{"formula": "bismuth gallium aluminum sulfide BiGa₂AlS₆", "sg": "#15", "xc": "r2SCAN", "ΔE_f [eV/atom]": -0.72}
{"formula": "palladium selenide PdSe", "sg": "#135", "xc": "r2SCAN", "ΔE_f [eV/atom]": -0.39}
{"formula": "VMnO₃-I", "xc": "r2SCAN+U", "ΔE_f [eV/atom]": -2.33}
{"formula": "Ba-Cd-Bi compound Ba₂CdBi₂", "sg": "#72", "xc": "r2SCAN+rVV10", "ΔE_f [eV/atom]": -0.95}